Computed values

Formula & System & Method & Remark & Thermochemical threshold at 0 K [eV] \\
\hline
dissociative attachment process e + InCl2Br → Cl⁻ + InClBr in the gas phase & - & r2SCAN-D4//ωB97X-D3(BJ) & not checked against measurements & 0.01 \\
dissociative electron ionisation of an isolated GaHBr molecule giving neutral GaH, Br⁺ and 2 outgoing electrons & - & ωB97M-V//ωB97X-D3(BJ) & not checked against measurements & 13.94 \\
dissociative electron ionisation of an isolated Si(CF3)F molecule giving neutral Si(CF3), F⁺ and 2 outgoing electrons & - & ωB97M-V//ωB97X-D3(BJ) & not checked against measurements & 23.76 \\
gas-phase dissociative electron attachment e⁻ + InMe2(SiCl3) → InMe2⁻ + SiCl3 & - & PBE0-D3(BJ)//ωB97X-D3(BJ) & not checked against measurements & 1.58 \\
the gas-phase dissociative electron attachment e⁻ + MgH2 → MgH⁻ + H & - & PBE0-D3(BJ)//ωB97X-D3(BJ) & not checked against measurements & 2.00 \\
dissociative attachment process e + FSO3H → F⁻ + SO2(OH) in the gas phase & parent molecule: fluorosulfonic acid & PBE0-D3(BJ)//ωB97X-D3(BJ) & not checked against measurements & 1.19 \\
gas-phase dissociative electron attachment e⁻ + Ti(NMe2) → Ti + NMe2⁻ & - & B2GP-PLYP-D3(BJ)//ωB97X-D3(BJ) & not checked against measurements; a ground state's spin is unsure & 2.28 \\
gas-phase dissociative ionization e⁻ + Fe(iPr-amd) → Fe + iPr-amd⁺ (rearranged) + 2 e⁻ & iPr-amd: N,N'-diisopropylacetamidinato & r2SCAN-D4//ωB97X-D3(BJ) & not checked against measurements; a ground state's spin is unsure & 8.79 \\
CO⁺ + Fe(CO)4 + 2e⁻ fragmentation channel of gas-phase Fe(CO)5 under electron impact & - & PBE0-D3(BJ)//ωB97X-D3(BJ) & the double hybrid and the other functionals disagree; a ground state's spin is unsure & 15.56 \\
dissociative attachment process e + TeCl(NH2) → Cl⁻ + Te(NH2) in the gas phase & - & PBE0-D3(BJ)//ωB97X-D3(BJ) & not checked against measurements & -0.73 \\
S⁻ formation from gaseous PtS2 by electron-induced ion-pair dissociation, leaving PtS⁺ & - & r2SCAN-D4//ωB97X-D3(BJ) & not checked against measurements & 11.14 \\
the gas-phase dissociative electron attachment e⁻ + BuPO3H2 → CH3CHCH2CH2P(O)(OH)2 + H⁻ & parent molecule: butylphosphonic acid & ωB97M-V//ωB97X-D3(BJ) & not checked against measurements & 3.41 \\